Calculations on an O vacancy with added F near the interface of orthorhombic Hf₀.₅Zr₀.₅O₂(100) on amorphous SiO₂ (1.8 Å beyond interface 1, inside orthorhombic Hf₀.₅Zr₀.₅O₂) with DFT (r2SCAN) (remark: one site in one model; not checked against measurements) yield a binding energy (positive if bound) relative to interstitial F 3.5 Å into the orthorhombic Hf0.5Zr0.5O2 (Fermi level at the CBM of orthorhombic Hf0.5Zr0.5O2) of 0.80 eV.